DFT results

Calculations on ScPd (Pm-3m) with RPBE (remark: not checked against measurements) yield a squared Drude plasma energy of 40.2 eV². With RPBE, we obtain for Ca2MgPt2 (Immm, No. 71) (remark: not checked against measurements) a squared Drude plasma frequency (ħω_p)² along a of 25.6 eV², a squared Drude plasma frequency (ħω_p)² along b of 28.4 eV² and a ħ²ω_p² (Drude, E ∥ c) of 16.5 eV². With RPBE, we obtain for hcp Zn (remark: not checked against measurements) a squared Drude plasma frequency (ħω_p)² along a of 74.3 eV² and a ħ²ω_p² (Drude, E ∥ c) of 89.3 eV². Calculations on PdAl2 (Fm-3m, No. 225) with DFT-PBEsol (remark: not checked against measurements) yield a squared Drude plasma energy of 70.1 eV². With RPBE, we obtain for hcp Ca (remark: not checked against measurements) a squared Drude plasma frequency (ħω_p)² along a of 9.81 eV² and a ħ²ω_p² (Drude, E ∥ c) of 15.7 eV². With DFT-PBEsol, we obtain for CaPt5 (P6/mmm, No. 191) (remark: not checked against measurements) a squared Drude plasma frequency (ħω_p)² along a of 21.9 eV² and a ħ²ω_p² (Drude, E ∥ c) of 33.0 eV². With r2SCAN + SOC, we obtain for MgZn2-type ScOs2 (remark: not checked against measurements) a squared Drude plasma frequency (ħω_p)² along a of 7.42 eV² and a ħ²ω_p² (Drude, E ∥ c) of 21.3 eV². With DFT-r2SCAN, we obtain for V3B4 (Immm, No. 71) (remark: not checked against measurements) a squared Drude plasma frequency (ħω_p)² along a of 27.9 eV², a squared Drude plasma frequency (ħω_p)² along b of 22.7 eV² and a ħ²ω_p² (Drude, E ∥ c) of 23.7 eV². With RPBE, we obtain for CaAg2Ge2 (I4/mmm) (remark: not checked against measurements) a squared Drude plasma frequency (ħω_p)² along a of 21.3 eV² and a ħ²ω_p² (Drude, E ∥ c) of 39.1 eV². Calculations on PtCu3 (Pm-3m, No. 221) with r2SCAN + SOC (remark: not checked against measurements) yield a squared Drude plasma energy of 42.1 eV². Calculations on CsCl-type ScCu with DFT-PBEsol (remark: not checked against measurements) yield a squared Drude plasma energy of 27.5 eV². Calculations on alpha-NbPd3 with RPBE (remark: not checked against measurements) yield a squared Drude plasma frequency (ħω_p)² along a of 21.8 eV² and a ħ²ω_p² (Drude, E ∥ c) of 11.6 eV². With RPBE, we obtain for Ti2AlN (P63/mmc) (remark: not checked against measurements) a squared Drude plasma frequency (ħω_p)² along a of 14.8 eV² and a ħ²ω_p² (Drude, E ∥ c) of 10.9 eV². With DFT-PBEsol, we obtain for IrO2 (P42/mnm) (remark: not checked against measurements) a squared Drude plasma frequency (ħω_p)² along a of 18.1 eV² and a ħ²ω_p² (Drude, E ∥ c) of 10.7 eV². Calculations on B2 RuGa with r2SCAN + SOC (remark: not checked against measurements) yield a squared Drude plasma energy of 56.3 eV². Calculations on β-ZrSi (Cmcm, No. 63) with DFT-PBEsol (remark: not checked against measurements) yield a squared Drude plasma frequency (ħω_p)² along a of 11.5 eV², a squared Drude plasma frequency (ħω_p)² along b of 12.9 eV² and a ħ²ω_p² (Drude, E ∥ c) of 15.4 eV².